{"formula": "tetragonal Cs2HfMgO4", "sg": "I-4", "xc": "r2SCAN", "high-frequency dielectric constant": 3.04, "lowest zone-center optical phonon frequency [cm-1]": 51, "ω_max(Γ) with LO–TO splitting [cm-1]": 796}
{"formula": "Cs2Hg3Ge2S8", "sg": "P-1", "xc": "r2SCAN+rVV10", "mean atomic volume [Å³ per atom]": 27.8}